hydroxylated (101) face of α-cristobalite SiO2 with 4.9 OH nm⁻² present as single silanols, band of the O-H stretch of weakly hydrogen-bonded OH bonded to Si (the lower in wavenumber of 2 such; one mode per cell) at the reacting site after the step Sn-O-H* + HfCl4 → Sn-O-HfCl3* + HCl (earlier: SnCl4 binds at O-H and loses Cl as HCl, then H2O replaces the grafted group's Cl with OH, releasing HCl (three times)), simulation cell of 1.6 nm²
functional: PBEsol
remark: not checked against measurements; the product may have lower forms
IR band intensity per simulation cell (electric field along the surface normal): 250 km/mol

clean, 2×1-reconstructed (001) face of silicon, band of the symmetric N-H stretch of NH2 bonded to Ge (one mode per cell) at the reacting site after the step NH3(g) → NH2* + H* (at neighbouring atoms of two dimers in one row (bare Ge and bare Ge)), simulation cell of 2.4 nm²
functional: rev-vdW-DF2
remark: not checked against measurements; the product may have lower forms
IR band intensity per simulation cell (electric field along the surface normal): 1.6 km/mol

amorphous Si3N4 surface carrying 4.3 × 10¹⁴ NH2/cm² and 4.3 × 10¹⁴ NH/cm², band of the antisymmetric N-H stretch of hydrogen-bonded NH2 bonded to Si (one mode per cell) at the reacting site before the step N-H* + SiMe3(NMe2) → N-SiMe3* + HNMe2, simulation cell of 1.2 nm²
functional: r2SCAN+rVV10
remark: not checked against measurements; one small patch, and a learned potential made the glass
IR band intensity per simulation cell (electric field along the surface normal): 1.1 km/mol

Ru(0001) + 1/4 ML O (hcp hollows, 2×2), band of the antisymmetric deformation of CH3 bonded to C (2 modes per cell) at the reacting site after the step Pt(MeCp)Me3 → Pt(MeCp)Me2* + Me*, simulation cell of 1.0 nm²
functional: PBEsol
remark: not checked against measurements; the product may have lower forms
IR band intensity per simulation cell (electric field along the surface normal): 12 km/mol

hydroxylated α-Al2O3(1-102) (4.1 terminal OH/nm², 4.1 bridging OH/nm²), band of the rock of CH3 bonded to Si (mixed with the antisymmetric Si-C stretch of CH3 bonded to Si; the 3rd highest in wavenumber of 3 such; 2 modes per cell) at the reacting site after the step O-H* + SiMe3(NMe2) → O-SiMe3* + HNMe2, simulation cell of 1.2 nm²
functional: rev-vdW-DF2
remark: not checked against measurements; the product may have lower forms
IR band intensity per simulation cell (electric field along the surface normal): 0.2 km/mol